Simulation summary

SiO2 (amorphous, 4.1 surface OH per nm²), surface O atom (bonded to Si, and to Mo of the adsorbate; 0.5 Å below the adsorbate-free surface's top heavy atom; one of 2 alike) beside the adsorbed product of the step O-H* + O-MoOCl3* → (O)2MoOCl2* + HCl (earlier: MoOCl4 binds at O-H and loses Cl as HCl), surface coverage 0.69 nm⁻² by r²SCAN ΔSCF on r²SCAN+rVV10 geometries (remark: its lab check passed, but had no case like this; one small patch, and a learned potential made the glass; the surface is metastable, as it has a lower form; the product may have lower forms) => O 1s core-level binding energy (CLBE, from the surface's pre-adsorption vacuum level, aligned to one measured peak) 537.77 eV, E_B(O 1s) − E_B(substrate O 1s) -0.43 eV, initial-state contribution to the O 1s core-level shift relative to the substrate peak 0.52 eV, final-state relaxation term in BE(O 1s) − BE(substrate O 1s) -0.95 eV
CH3–Si(111) with 100% coverage of the atop sites, O atom (in CO2; bonded to C, and to Si of the surface) of reacted CO2 (turned into C2H3O2 (with CH3 from the slab, on Si)), surface coverage 0.87 nm⁻² by HSE06 ΔSCF on r²SCAN+rVV10 geometries (remark: other products may be lower) => O 1s core-level binding energy (CLBE, from the surface's pre-adsorption vacuum level, aligned to one measured peak) 536.59 eV
bare (010) face of beta-Ga2O3, surface O atom (bonded to H and 2 Ga; donating an H bond to O; 0.2 Å below the adsorbate-free surface's top heavy atom) beside reacted hexafluoroacetylacetone (enol) (split into C5HF6O2 (on Ga and O) and H (on O)), surface coverage 0.73 nm⁻² by PBEsol ΔSCF on r²SCAN+rVV10 geometries (remark: its lab check passed, but had no case like this; the surface is metastable, as it has a lower form; other products may be lower) => O 1s core-level binding energy (CLBE, from the surface's pre-adsorption vacuum level, aligned to one measured peak) 537.71 eV, E_B(O 1s) − E_B(substrate O 1s) 1.29 eV
clean m-HfO2(-111), O atom (bonded to C; 2.9 Å above the adsorbate-free surface's top heavy atom; one of 2 alike) of intact adsorbed Mo(CO)6, surface coverage 0.76 nm⁻² by HSE06 ΔSCF on r²SCAN+rVV10 geometries (remark: its lab check passed, but had no case like this) => O 1s core-level binding energy (CLBE, from the surface's pre-adsorption vacuum level, aligned to one measured peak) 538.30 eV, E_B(O 1s) − E_B(substrate O 1s) 2.82 eV
amorphous Al2O3 with 7.2 OH per nm², surface O atom (bonded to H and Al, and to Sn of the adsorbate; 0.2 Å below the adsorbate-free surface's top heavy atom) beside intact adsorbed SnCl4, coverage 0.90 per nm² by HSE06 ΔSCF on r²SCAN+rVV10 geometries (remark: its lab check passed, but had no case like this; one small patch, and a learned potential made the glass; the surface is metastable, as it has a lower form) => O 1s core-level binding energy (CLBE, from the surface's pre-adsorption vacuum level, aligned to one measured peak) 537.49 eV, E_B(O 1s) − E_B(substrate O 1s) 1.50 eV
bare (0001) face of beta-Si3N4, O atom (in C2H5O; bonded to C, and to Si of the surface) of reacted EtOH (split into C2H5O (on Si) and H (on N)), surface coverage 0.67 nm⁻² by PBEsol ΔSCF on r²SCAN+rVV10 geometries (remark: its lab check passed, but had no case like this; the surface is metastable, as it has a lower form; other products may be lower) => O 1s core-level binding energy (CLBE, from the surface's pre-adsorption vacuum level, aligned to one measured peak) 537.23 eV
hydroxylated anatase TiO2(001), with 4.7 terminal OH per nm², surface O atom (bonded to H and Ti, and to Ti of the adsorbate; donating an H bond to O; 0.1 Å below the adsorbate-free surface's top heavy atom) beside the adsorbed product of the step O-H* + Ti(OiPr)4 → O-Ti(OiPr)3* + iPrOH, coverage 0.78 per nm² by PBEsol ΔSCF on r²SCAN+rVV10 geometries (remark: its lab check passed, but had no case like this; the real surface's full reconstruction is left out; the product may have lower forms) => O 1s core-level binding energy (CLBE, from the surface's pre-adsorption vacuum level, aligned to one measured peak) 536.77 eV, E_B(O 1s) − E_B(substrate O 1s) 1.08 eV
(0001)-oriented hexagonal La2O3 with a hydroxylated surface carrying 10.0 OH sites per nm², O atom (in ClMoO2; bonded to Mo) of the adsorbed product of the step O-H* + MoO2Cl2 → O-MoO2Cl* + HCl, surface coverage 0.83 nm⁻² by r²SCAN ΔSCF on r²SCAN+rVV10 geometries (remark: its lab check passed, but had no case like this; one of several forms of this termination; the surface is metastable, as it has a lower form; the product may have lower forms; a little less sure, as it converged slowly) => O 1s core-level binding energy (CLBE, from the surface's pre-adsorption vacuum level, aligned to one measured peak) 534.51 eV